First-principles data

HSE06 ΔSCF on r2SCAN+rVV10 geometries predicts that a C atom (in C7H20HfN3; bonded to 2 H, N and C; one of 2 alike) of the adsorbed product of the step O-Hf(NEtMe)3* + MeNH2 → O-Hf(NHMe)(NEtMe)2* + HNEtMe (earlier: Hf(NEtMe)4 binds at O-H and loses NEtMe as HNEtMe) on α-cristobalite SiO2(101) with 4.9 single silanols per nm² (coverage 0.61 per nm²) (remark: its lab check passed, but had no case like this; the product may have lower forms) has a C 1s core-level binding energy (CLBE, from the surface's pre-adsorption vacuum level, aligned to one measured peak) of 290.67 eV. HSE06 ΔSCF on r2SCAN+rVV10 geometries gives a C atom (in C6H16HfN2; bonded to 2 H, N and C; C-N 1.45 Å, C-C 1.53 Å) of the adsorbed product of the step O-H* + O-Hf(NEtMe)3* → (O)2Hf(NEtMe)2* + HNEtMe (earlier: Hf(NEtMe)4 binds at O-H and loses NEtMe as HNEtMe) on hydroxylated α-Al2O3(0001) surface with 15.3 bridging OH groups per nm² (θ = 0.73 nm⁻²) (remark: its lab check passed, but had no case like this; the product may have lower forms) a C 1s core-level binding energy (CLBE, from the surface's pre-adsorption vacuum level, aligned to one measured peak) of 290.03 eV.